compound; functional; remark; log10 of the high-pressure-limit rate constant in s⁻¹ at 200 °C; log10 of the high-pressure-limit rate constant in s⁻¹ at 300 °C; log10 of the high-pressure-limit rate constant in s⁻¹ at 400 °C
gas-phase reaction GeMe3(nPr) → GeHMe3 + propene; transition-state theory on ωB97M(2)//PBE0-D3(BJ); not checked against measurements; -29.1; -21.6; -16.3